First-principles data

* ordered Hf1.5Zr0.5TiN2 (space group Cm): r2SCAN-L (remark: doubtful: it includes the strain energy of another functional's geometry) excess enthalpy over a mechanical mixture of C2/m Zr2TiN2 and C2/m Hf2TiN2 -0.878 meV per atom